Calculated properties

Compound  Symmetry  System  Method  Shortest Br-Cu distance [Å]
Cu  #225  Br interstitial, another low site, Br takes a site of Cu and pushes that atom out, Br next to 9 Cu, host Cu displaced off the lattice sites, 0.53 Å from the nearest ideal Cu site  r²SCAN  2.29